Simulation summary

Q: What does PBEsol ΔSCF on r2SCAN+rVV10 geometries give for a surface O atom (bonded to Si, and to Hf of the adsorbate; 0.2 Å above the adsorbate-free surface's top heavy atom) beside reacted Hf(NEt2)4 (turned into C16H41HfN4 (with H from the slab, on O)) on α-cristobalite SiO₂(101) with 4.9 Q³ silanols/nm² (adsorbed at an areal density of 0.61/nm²) (remark: its lab check passed, but had no case like this; other products may be lower)?
A: The O 1s BE (vs. E_vac of the adsorbate-free surface, one-point calibration to experiment) is 535.52 eV and the O 1s binding energy shift relative to the substrate peak is -2.42 eV.